Calculated properties

HgCl2 (space group Pnma) by PBE0 (remark: it relaxed far from the starting structure) -> ΔEf -0.7 eV per atom [lab value: formation enthalpy = -224.3 kJ/mol (298.15 K)]
antifluorite lithium sulfide (space group Fm-3m, cubic) by r2SCAN+D4 -> ΔEf -1.5 eV per atom [lab value: formation enthalpy = -446 kJ/mol, or -1.541 eV/atom (298 K)]